We ran r²SCAN on GaTaO4 (C2/m) (at 300 K) and found that its ω at 50% κph accumulation is 56 cm-1 and its ω at 90% κph accumulation is 194 cm-1.
When CuU₃O₁₀ (P-1) (at 300 K) is calculated with r²SCAN, the ω at 50% κph accumulation is 48 cm-1 and the ω at 90% κph accumulation is 226 cm-1.